DFT results

Calculations on a silicon-for-carbon substitution in Hf4GeC2P in #187 (substitution level 1/8) with HSE yield a density of states N(E) averaged over approximately EF ± 0.4 eV of 0.257 states/eV per atom.

With r²SCAN, we obtain for a (11-20)-oriented surface of intermetallic Y4PdCu2Zn in #166 (12.2 Å thick film) a density of states N(E) averaged over approximately EF ± 0.2 eV of 0.729 states/eV per atom.

Calculations on a slab model of the (010) surface of Mn2GeO4 (around 14 angstroms thick, outermost manganese swapped out for zinc) with HSE (remark: doubtful) yield an electron affinity χ of 3.91 eV.

Calculations on Ga6P5Sb in #8 with MACE-MPA-0 (machine-learned potential) yield an elastic Debye temperature θD of 308.7 K.

Calculations on a freestanding sheet of CaFAt in #129 (3-layer-thick film) with r2SCAN+D3(BJ) yield an electron affinity χ of 2.20 eV.

Calculations on a (110)-oriented surface of intermetallic CaNiIn4 in #63 (12.7 Å thick film) with PET-OMat-S (machine-learned potential) yield a surface energy γ of 0.67 J/m².

With GGA-PBEsol, we obtain for the (100) surface of CaRh2Si2 in I4/mmm (4.0 Å film) a surface energy γ of 1.83 J/m².

Calculations on intermetallic Ag4Zn2Al in #65 with SCAN+rVV10 (remark: doubtful) yield a density of states N(E) averaged over approximately EF ± 0.4 eV of 0.265 states/eV per atom.

Calculations on a neutral phosphorus vacancy defect (site 1 of 2) in ordered Rb0.5K1.5AuP in #6 (32-atom host supercell, chemical potentials taken from the elemental phases) with r²SCAN yield a defect formation enthalpy ΔHf of 2.98 eV.

Calculations on a (100)-oriented surface of intermetallic RuCu5 in #12 (15.4 Å thick film) with optB88-vdW (remark: doubtful: it includes the strain energy of another functional's geometry) yield a surface energy γ of 1.69 J/m².

With GGA-PBEsol, we obtain for intermetallic Ti2Cu3Al in #194 a lowest q = 0 optical phonon frequency ν_opt (minus sign if imaginary) of 100.7 cm-1.

Calculations on ordered PtNi2Al2.5Ga0.5 in #107 (far configuration) with HISS yield a density of states N(E) averaged over approximately EF ± 0.4 eV of 0.283 states/eV per atom.